CH3OH(ad) → CH3O(ad) + H(ad) on Cp/Ir(211) (Cp precoverage 1.6 × 10¹⁴ cm⁻²), surface cell area 1.82 nm² by rev-vdW-DF2 (remark: this method missed its lab check on clean surfaces' barriers) => Ea from the adsorbed reactant 0.50 eV, reverse Ea relative to isolated adsorbed products 1.25 eV
the reaction MoO2F2* → MoOF2* + O* on Mo(110) precovered with 3.6 C2H5 per nm², 1.12 nm² cell by optB88-vdW//rev-vdW-DF2 (remark: the same calculation in rev-vdW-DF2 missed its lab check on clean surfaces' barriers; the layer rearranges into a higher form than its reference, and a lower one may exist) => Ea from the adsorbed reactant 0.30 eV, apparent activation energy relative to the gas-phase reactant -3.75 eV